DFT results

r2SCAN meta-GGA gives elpasolite Cs2KCuF6 (at 300 K) a third- to second-order force ratio F3/F2 in percent at classical thermal displacements of 25, a percent of heat-carrying phonon scattering due to four-phonon processes of 20 and a coherence contribution to lattice thermal conductivity in percent of 11.
r²SCAN+rVV10 gives CrSbSe3 (space group P2_1/m, monoclinic) (at 300 K) a third- to second-order force ratio F3/F2 in percent at classical thermal displacements of 18, a percent of heat-carrying phonon scattering due to four-phonon processes of 4 and a coherence contribution to lattice thermal conductivity in percent of 2.